Computed values

Task: estimate the r²SCAN result for Mn substituting for Ru at the coincidence interface of RuAl(110) with N-terminated TiN(111) (one solute atom per 1.64 nm², matched at 13:21 surface cells, rotated by 11.3°, TiN strained by 1.7% and -1.2%) (remark: not checked against measurements; an idealized interface, with no sites tried inside the TiN; the host has moments that may be an artifact).
Answer: E_seg,FS (substitutional site in bulk RuAl, solute on the RuAl fracture surface, negative if favourable) -0.55 eV